BiCuPdSe₃ (space group P2₁2₁2₁), (001) facet, film thickness 13.3 Å by HSE06 → ionization energy 5.59 eV
CdZnTe2 (space group Pmc21), (110) surface, 11.5 Å film by HSE12 → calculated smallest direct gap 2.484 eV
AgCu₂In₂Ni (space group P3m1) by PBEsol → formation energy -0.01 eV per atom
Cd3ZnTe4 (space group I-42m) by PET-OMat-S (machine-learned potential) → bulk modulus 36 GPa
AlGa₂N₃ (space group Pm), indium on the aluminum site (InAl) (site 2 of 2), 1/8 substitution by r2SCAN → lattice constant a 5.485 Å, lattice constant b 3.170 Å, lattice constant c 7.760 Å, mean distance from the doped site to its 4 nearest neighbours 2.113 Å, change in volume per atom 1.723 %
B₅Cr₂Ir₃ (space group Imm2), neutral iridium-on-chromium antisite defect (IrCr), 50-atom host supercell by r2SCAN → mean outward shift of the defect site's first shell of neighbours 0.060 Å, largest shift of a host atom 0.109 Å
ordered In₀.₇₅Al₀.₂₅P₀.₂₅As₀.₇₅ (space group Pmm2), mercury on the aluminum site (HgAl), 1/4 substitution by HSE06 → calculated widest gap near the Fermi level 0.777 eV, calculated gap between filled and empty levels 0.000 eV
Ga₃Mn₂ (space group P4/m), (110) facet, film thickness 8.5 Å by HSE06 → work function 4.01 eV
AsBSi₂ (space group I-42d), (110) facet, film thickness 7.2 Å by PBEsol → work function 4.67 eV
L10 VIr (space group P4/mmm), Zn substituting for V, 1 in 16 by r2SCAN → density of states within about 0.4 eV of the Fermi level 0.990 states/eV per atom
Ni₂Ru₅ (space group R-3m), (11-20) facet, film thickness 4.0 Å by HSE06 → calculated band gap 0.00 eV
CsH₄PdRb (space group I-4m2) by HISS (remark: doubtful) → hole mass (harmonic mean over directions) 7.954 m_e
ScTiHf2Pd12 (space group I4/mmm) by PBEsol → formation energy -0.86 eV per atom
NaRbSe (space group P4/nmm), (100) facet, film thickness 9.6 Å by HSEsol → electron affinity 1.60 eV
Al₅CoCuNiPt₂ (space group Amm2) by PBEsol → formation energy -0.66 eV per atom
Cu₄Ni₃ (space group I4/mmm), neutral missing nickel atom (VNi) (next to 4 Cu and 8 Ni), Cu-rich environment, 35 atoms per supercell by r2SCAN → formation energy 1.54 eV
RbMgSb (space group P4/nmm) by PBEsol (remark: doubtful) → mean electronic relative permittivity 7.840, long-wavelength refractive index (mean over directions) 2.800
GaO₃Sc (space group P6₃/mmc) by PBEsol → lattice constant a 3.298 Å, lattice constant c 12.22 Å, density 4.693 g/cm³, mean distance to the nearest neighbour 2.031 Å, shortest distance between two atoms 1.904 Å
CdF₆Ni (space group R-3), neutral nickel self-interstitial (Niᵢ), 32-atom host supercell by LDA → calculated gap between filled and empty levels 0.000 eV
ordered Hg₀.₅Zn₀.₅S (space group Pmc2₁) by vdW-DF-C09 → bulk modulus 69 GPa
BiO₆VZn₂ (space group P-1), cadmium on the bismuth site (Cd_Bi), 1/4 substitution by PBEsol → substitution energy 2.50 eV
Mg₃S₂Se (space group Immm) by HSE06 → formation energy -1.52 eV per atom
CuTi₃ (space group P4/mmm), (110) facet, film thickness 8.1 Å by SOGGA (remark: doubtful: it includes the strain energy of another functional's geometry) → surface energy 2.12 J/m²
AsRhZr (space group F-43m), (110) facet, film thickness 4.3 Å by PBEsol → surface energy 1.81 J/m²